Simulation summary

Crystal  Space group  Method  Resistivity times mean free path along worst axis [×10⁻¹⁶ Ω m²]  Spin polarisation of current [%]
Zn₃NiY₃  Imm2  r2SCAN  46.4  -1